First-principles data

Crystal, Symmetry, Case, Theory, rms displacement u_rms of atoms from their lattice sites [Å], "ε₁,max over all cells, relative to the perfect crystal at equal volume, ±2 points [%]"
Al, Fm-3m, "randomly placed As atoms on Al sites, 12.0 per 100 lattice sites", DFT (PBEsol), 0.14, 2.2
Al3Sc, #221, "Pd randomly substituted for Al, 12.0 per 100 lattice sites, or 16% of the Al sites", DFT (PBEsol), 0.09, 0.2
NiAl, #221, "Mg randomly substituted for Al, 6.1 per 100 lattice sites, or 12% of the Al sites", DFT (PBEsol), 0.05, 0.3